Computed values

At the r²SCAN level, Mo3Ru2N (P4132) shows an elastic tensor component C11 of 459 GPa, an elastic tensor component C12 of 247 GPa and an elastic tensor component C44 of 122 GPa.
At the r²SCAN level, BaIrAl2 (R-3m) shows a real dielectric function ε_1(633 nm) of -2.2 and an ε_2 at 633 nm of 11.
According to r²SCAN, tetragonal SrZnAsF (P4/nmm, #129) has an ab-plane hole mass of 0.32 m_e.
According to r²SCAN+rVV10, monoclinic LiUBr2Cl4 (C2, #5) has an average net Bader charge per Li atom of 0.91 e, an average net Bader charge per U atom of 2.43 e, an average net Bader charge per Br atom of -0.51 e and an average net Bader charge per Cl atom of -0.58 e.